Computed values

dichromium phosphide (space group Pnma, no. 62) by rev-vdW-DF2 → density of states within about 0.4 eV of the Fermi level 1.061 states/eV per atom, spin polarisation near the Fermi level 0.99 %, largest spin moment on one atom 1.053 μB
ordered LaBi2O4Br0.5Cl0.5 (space group I4/mmm, no. 139) by MS0 → computed smallest direct gap 1.941 eV
SrO2 (space group Pnma), +1.5% biaxial strain in the (010) plane by r²SCAN (remark: doubtful: the k-points may have missed a band edge, or a crossing of bands) → electron effective mass 1.06 m_e
ScZn3AlO6 (space group R3m, no. 160), 4.5 GPa by PBEsol → volume 10.9 Å³/atom